FePb2TaO6 (Pmna) | MACE-MPA-0 (machine-learned potential) (remark: not the ground state) | maximum zone-centre vibrational frequency of the computational cell: 842.2 cm^-1 | relative energy E_rel (reference: C2/m ordering): 4.933 meV/atom
IrMn (P4/mmm), +1.5% [110] uniaxial strain | LAK (remark: doubtful) | largest single-site spin moment (m_max): 3.266 μB
Ru3Ir (Pmm2) | PET-OMat-S (machine-learned potential) | V/N: 13.9 A^3/atom
Cd2SSe (P3m1), ε_biax = +1.5% in the (11-20) plane | DFT (PBE) | lowest optical-branch frequency at the BZ center (negative for an imaginary mode): 37.05 cm^-1
Ti4HfCN4 (R3m), +2% [11-20] uniaxial strain | DFT (PBE) | near-Fermi-level density of states (DOS, window half-width ≈ 0.2 eV): 0.390 states/eV per atom | total energy per atom referenced to zero strain: 5.117 meV/atom | uniaxial stress σ (positive in tension): 8.126 GPa
MoSSe (P-6m2) | DFT (LDA) | heat of formation: -0.90 eV per atom
indium monosulfide (InS) (F-43m), 1.5 GPa | PET-MAD-S 1.6 (machine-learned potential) (remark: doubtful: it includes the strain energy of another functional's geometry) | enthalpy relative to the C2/m phase: 518.9 meV/atom
MnFe2Ni9 (P-3m1), +1.5% biaxial strain in the (0001) plane | DFT (PBE) | V/N: 11.4 A^3/atom
Si4Ge3Sn (Pm), +2% biaxial strain in the (001) plane | GFN1-xTB (tight binding) | total energy per atom referenced to zero strain: 8.172 meV/atom | mean in-plane normal stress in the tension-positive convention: 2.664 GPa
Co2Ni5Al7 (P2/m) | MEAM (force field) (remark: without LO-TO splitting) | top zone-centre optical mode: 428 cm^-1
W3SnS7Se (P3m1), lattice parameters set to W3VS7Se values | DFT (LDA) | near-Fermi-level density of states (DOS, window half-width ≈ 0.4 eV): 0.138 states/eV per atom
Ga2Al2N3Sb (Pm) | MACE-MPA-0 (machine-learned potential) | G_VRH: 35.71 GPa | modulus of elasticity (Hill average): 90.98 GPa | VRH Poisson's ratio: 0.274 | polycrystalline longitudinal elastic wave velocity vl: 4.807 km s⁻¹ | polycrystalline transverse sound velocity: 2.683 km s⁻¹ | elastic Debye temperature θD: 361.1 K
Ta2GeC (P3m1) | PBE+SOC | DOS at the Fermi level: 0.536 states/eV per atom | average vF: 3.388 10⁵ m/s
Ti2CuAl3 (Cm), under biaxial strain of +1.5% in the (010) plane, other dimensions fixed | EAM (force field) | total energy per atom referenced to zero strain: 3.294 meV/atom | mean in-plane normal stress in the tension-positive convention: 2.049 GPa
TaNb3P4 (C2), +0.75% [100] uniaxial strain | DFT (r2SCAN) | total energy per atom referenced to zero strain: 1.022 meV/atom | uniaxial stress σ (positive in tension): 2.880 GPa
In2GaP3 (I-4m2), -1% biaxial strain in the (001) plane | GW (G0W0@PBE) | computed direct band gap: 1.535 eV